Simulation summary

crystal & symmetry & system & functional & remark & result \\
\hline
Ba$_2$CoCu$_2$O$_2$SSe & Cmmm & - & DFT-HSE06 & - & net magnetization 0.33 μ_B/atom \\
Ni$_7$W & P-6m2 & neutral vacancy on the Ni sublattice (V$_{\mathrm{Ni}}$) (site 3 of 3), supercell size: 24 atoms & r²SCAN+SOC & doubtful: the average over energy may be far from the value at the Fermi level itself, and can even change the other way & D(E) averaged from about 0.4 eV below to about 0.4 eV above E$_F$ 1.244 states/eV per atom \\
M-gadolinium niobate(010) & - & slab thickness = 5.5 Å & PBEsol+SOC & - & ionisation energy 7.03 eV \\
CsCl-type iron monosilicide & - & - & SOGGA & doubtful: the average over energy may be far from the value at the Fermi level itself, and can even change the other way & D(E) averaged from about 0.4 eV below to about 0.4 eV above E$_F$ 0.497 states/eV per atom \\
U2Pt2In & P4/mbm & (100) surface, 7.7 Å film & DFT-PBEsol & not the ground state & nearest-neighbor distance averaged over all atoms 2.815 Å; slab thickness between the outermost nuclei 5.967 Å; minimum nearest-neighbour distance 2.763 Å \\
ZrGeO4 & C2/c & Ir substituting for Ge, 1 in 4 & DD-r²SCANH & - & calculated maximum bandgap in the neighbourhood of the Fermi energy 2.535 eV; calculated HOMO-LUMO gap 2.535 eV; net μ$_{spin}$ per cell 1 μB; largest atomic spin magnetic moment 0.720 μB \\
TiNbAlN & P-6m2 & (11-20) surface, 4.5 Å film & GAM & doubtful: it includes the strain energy of another functional's geometry & surface energy γ 2.54 J/m² \\
MoPt$_4$(100) & I4/m & slab thickness = 12.4 Å & DFT-HSE06 & - & calculated bandgap 0.00 eV \\
BaO$_6$RhTe(11-20) & P312 & slab thickness = 5.2 Å & DFT-r2SCAN & - & net magnetization 0.11 μ_B/atom \\
Rb4K8SbAsBi2 & Imm2 & - & SCAN+rVV10 & doubtful: the gap is so narrow that the bands may be inverted & directional harmonic mean hole mass ⟨1/m$_h$*⟩⁻¹ 4.134 m_e \\
HfMgMnSe$_4$ & Imma & neutral vacancy on the Hf sublattice (V$_{\mathrm{Hf}}$), 28-atom simulation cell, with respect to the elemental phases & DFT-r2SCAN & doubtful: it includes the strain energy of another functional's geometry & defect formation energy 6.61 eV \\
SSiU & P4/nmm & - & BEEF-vdW & - & D(E) averaged from about 0.4 eV below to about 0.4 eV above E$_F$ 1.477 states/eV per atom; spin polarization near E$_F$ 64.37 %; largest atomic spin magnetic moment 1.770 μB \\
B$_2$CoNi$_3$ & Fmm2 & - & PET-OMat-S (machine-learned potential) & - & volume per atom 8.7 Å^3/atom \\
Cl$_6$MnNa$_2$Pb & R3 & Cr at the Mn position (Cr$_{\mathrm{Mn}}$), 1 out of 4 & DFT-HSE06 & - & net μ$_{spin}$ per cell 19 μB; largest atomic spin magnetic moment 4.575 μB \\
S$_4$SnV & P2/c & isolated sheet, 1L & DFT (LDA) & doubtful: it includes the strain energy of another functional's geometry & ΔE$_f$ -0.63 eV/atom \\
AgInPdZn & F-43m & - & DFT-PBEsol & without LO-TO splitting & top zone-centre optical mode 160 cm^-1 \\
Ca$_3$Ge$_3$Pd & Cmcm & neutral C in an interstitial position (C$_{\mathrm{i}}$), 28-atom simulation cell, with respect to the elemental phases & DFT-r2SCAN & - & defect formation energy 2.12 eV \\
CuIrMg$_3$(010) & Cmcm & slab thickness = 16.4 Å & PET-OMat-S (machine-learned potential) & - & surface energy γ 0.52 J/m² \\
Cd$_5$MgS$_2$Te$_4$ & Cm & neutral vacancy on the Te sublattice (V$_{\mathrm{Te}}$) (site 3 of 4), 24-atom simulation cell, with respect to the elemental phases & SCAN+rVV10 & doubtful: it includes the strain energy of another functional's geometry & defect formation energy 2.61 eV \\
AlCo$_4$Ga$_2$Mn & P4/mmm & - & DFT-PBEsol & - & net magnetization 0.54 μ_B/atom \\
Al$_3$TaTi$_2$(010) & Cmmm & slab thickness = 5.9 Å & r²SCAN+SOC & - & surface energy γ 1.78 J/m² \\
CRhTi$_2$(11-20) & R-3m & slab thickness = 5.9 Å & r²SCAN+SOC & - & work function Φ 3.52 eV \\
Cr$_3$VW$_2$(110) & P4/mmm & slab thickness = 4.2 Å & DFT-PBEsol & - & work function Φ 4.75 eV \\
CoGeHf(001) & Pnma & slab thickness = 7.1 Å & DFT-r2SCAN & - & nearest-neighbor distance averaged over all atoms 2.418 Å; slab thickness between the outermost nuclei 5.819 Å; minimum nearest-neighbour distance 2.341 Å \\